Calculated properties

Crystal & Space group & Theory & Remark & Mixing enthalpy with respect to P$\bar{6}$2m Sc$_6$GaTe$_2$ and P$\bar{6}$2m Zr$_6$GaTe$_2$ [meV/atom] \\
\hline
ZrSc$_5$GaTe$_2$ & No. 38 & DFT-PBE & doubtful: it includes the strain energy of another functional's geometry & -16.83 \\